Computed values

Task: estimate the r2SCAN meta-GGA result for BaCu₂TiS₄ (#23) (3 GPa).
Answer: cell volume per atom 21.4 Å3/atom

Task: estimate the r2SCAN meta-GGA result for Ni₂Ge (dinickel germanide) (#129) ((001) plane strained biaxially by +2%).
Answer: cell volume per atom 12.4 Å3/atom

Q: What does r2SCAN meta-GGA give for FeZnZr₂O₆ (#146)?
A: The cell volume per atom is 11.7 Å3/atom.

Task: estimate the DFT-LDA result for HgGa₆Al (#123) (10 GPa).
Answer: cell volume per atom 15.9 Å3/atom